Simulation summary

GGA-PBEsol predicts that a neutral palladium monovacancy (V_Pd) in Ca6Pd2Ge in P31m (27-atom supercell) has an avg. 1NN radial relaxation around the defect (+ outward, − inward) of 0.093 Å and a displacement d_max of the most displaced host atom of 0.464 Å.
HSE06+D3(BJ) gives a two-dimensional structure of PtSe4 in P21/c (layer number N = 1) (remark: doubtful) an E_vac − E_CBM of 4.90 eV.
r2SCAN+D3(BJ) gives SrOs2O6(10-11) surface in P-31m (6.8 Å thick film) an ionization potential (IP) of 4.11 eV.
GGA-PBEsol gives a neutral nickel monovacancy (V_Ni) (site 1 of 2) in FePdNi6 in P-6m2 (24-atom supercell) an average DOS within approximately ±0.4 eV of the Fermi level of 1.206 states/eV per atom, a spin polarization near the Fermi level of -60.38 % and a largest atomic spin magnetic moment of 2.950 Bohr magnetons.